Computed values

rutile CrO2
functional: HSE12s
remark: not the ground state
largest on-site spin moment: 1.782 μ_B

W2NiPt in Pmmm, on the lattice of W2RuPt
functional: r2SCAN
mean nearest-neighbour distance: 2.659 Å
avg. NN distance at the Ni site (12 neighbors): 2.737 Å